DFT results

Crystal, Space group, Case, Functional, Remark, Result
trigonal ZnSnTe2, "P3m1, #156", -, rev-vdW-DF2, -, formation energy -0.22 eV per atom
trigonal Sn2TiS6, "P-31m, #162", fixed HfSn2S6 cell, HSEsol, -, calculated band gap 0.86 eV
rhombohedral H4MnBi3NS6, "R3, #146", -, PET-OMat-S (machine-learned potential), -, elastic constant C44 16.67 GPa; Poisson's ratio (Hill average) 0.316; longitudinal speed of sound in a polycrystal 2.773 km/s; transverse speed of sound in a polycrystal 1.437 km/s; elastic Debye temperature 176.3 K
hexagonal Co3Mn2Si, "P63/mmc, #194", -, rMS-RPBEl, -, volume 12.1 Å³ per atom
HfTaW2C4, C2/m, +1.6% biaxial strain in the (001) plane, PET-OMat-S (machine-learned potential), -, "energy relative to the unstrained cell 10.87 meV/atom; mean in-plane stress, positive in tension 9.602 GPa"
monoclinic C8H8BrNO2, "P21, #4", shear strain of +2.25% between the [100] and [010] directions, HSE06+D3(BJ), -, calculated smallest direct gap 3.584 eV
Sr2FeIr4Ge3, P-4m2, -1.5% uniaxial strain along [110], OFR2, -, density of states within about 0.2 eV of the Fermi level 0.560 states/eV per atom; spin polarisation near the Fermi level -32.86 %; largest spin moment on one atom 2.894 μB
orthorhombic AlMnSi, "Pnma, #62", -, r²SCAN, doubtful, hole mass (harmonic mean over directions) 1.141 m_e
triclinic C18H12BrN3O3, "P-1, #2", -, HSE06+D3, -, calculated band gap 3.09 eV
monoclinic Bi2FeF8, "C2/m, #12", -, LDA, doubtful: it includes the strain energy of another functional's geometry, formation energy -2.41 eV per atom
tetragonal AlPd6Co, "P4/mmm, #123", -, EAM (force field), not the ground state, elastic constant C44 70.05 GPa; highest zone-centre vibration of the computed cell 277.8 cm⁻¹; Poisson's ratio (Hill average) 0.366; longitudinal speed of sound in a polycrystal 4.802 km/s; transverse speed of sound in a polycrystal 2.205 km/s; elastic Debye temperature 302.9 K
orthorhombic Al6RuCu5, "Cmmm, #65", -, LDA, -, volume 12.6 Å³ per atom